| crystal | symmetry | system | theory | remark | result |
|---|---|---|---|---|---|
| ordered Mg0.125Zn0.875Se | F-43m | carbon substitutional on selenium, an ordered alloy, on the 16e site with 3 Zn + 1 Mg neighbours at a mean 2.47 Å | r2SCAN with HSE06 band edges | the host's gap may be too narrow | trap level E_t − E_v (+/−) 0.40 eV; trap depth E_c − E_t (+/−) 2.10 eV; trap level E_t − E_v (−/2−) 1.88 eV; trap depth E_c − E_t (−/2−) 0.62 eV |
| first reaction intermediate for HF2⁻(aq) cleaving the Si-Si bond of Si(SiH3)(OH)2-SiH3 (a silicon cluster model) | - | 6 further explicit waters, etchant at 1 mol/L, associative path; at this point: adduct | B3LYP-D4/C-PCM | - | d(Si–Si) for the bond to the leaving group 2.424 Å; new Si–F bond length 1.840 Å; angle of the new bond relative to the bond to the leaving group 177 ° |
| hydroxylated monoclinic HfO2(001) (bridging OH density 7.6 nm⁻²) | - | band of the antisymmetric Hf-O stretch of OH bonded to two Hf (mixed with the bend of OH bonded to two Hf; one mode per cell) at the reacting site after the step O-H* + (O)2HfCl2* → (O)3HfCl* + HCl (earlier: HfCl4 binds at O-H and loses Cl as HCl, then the grafted group loses Cl as HCl to another O-H; one surface proton had also moved), 1.1 nm² cell | PBEsol | the product may have lower forms | average interatomic distance in the bonds that stretch 2.170 Å |
| near-interfacial nitrogen vacancy in the SiO2/GaN(1-100) system | - | 0.5 Å into the GaN from interface 1, at a site bonded to 3 Ga + 1 Si | HISS | one site in one model; a metastable level in HSE06; includes a wider rearrangement of the stack; the same calculation in HSE06 missed its lab check | thermodynamic charge-state transition energy (+2/+1) from the valence band top of GaN 1.69 eV |